Within r2SCAN, Hf6RhGa2 (P-62m) is found to have an unscreened Drude plasma energy of 3.79 eV, a minimum unscreened plasma energy over polarizations of 2.38 eV, a lowest volume plasmon energy E_p of 16.14 eV, a solar absorptivity of the opaque material of 44 %, a luminous transmittance of a 10 nm thick film of 24 % and a hyperbolic bandwidth of 0.00 eV.
Within r2SCAN, NbPt4Zn3 (P4/mmm) is found to have an unscreened Drude plasma energy of 5.89 eV, a minimum unscreened plasma energy over polarizations of 5.77 eV, a lowest volume plasmon energy E_p of 18.99 eV, a plasmonic figure of merit −ε′/ε″ at 633 nm of 0.27, a solar absorptivity of the opaque material of 35 % and a luminous transmittance of a 10 nm thick film of 23 %.
Within r2SCAN, Mo6AlGe (Pm-3) is found to have an unscreened Drude plasma energy of 5.08 eV, a lowest volume plasmon energy E_p of 22.27 eV, a solar absorptivity of the opaque material of 38 %, a luminous transmittance of a 10 nm thick film of 13 % and a mean imaginary dielectric constant ε₂ due to interband transitions at wavelengths of 800 to 2500 nm of 44.
Rh4Pt2Sn2B (I4/mmm) was studied in r2SCAN, where its unscreened Drude plasma energy equals 2.58 eV, its minimum unscreened plasma energy over polarizations equals 2.33 eV, its lowest volume plasmon energy E_p equals 18.11 eV, its plasmonic figure of merit −ε′/ε″ at 633 nm equals 0.08, its solar absorptivity of the opaque material equals 39 % and its luminous transmittance of a 10 nm thick film equals 16 %.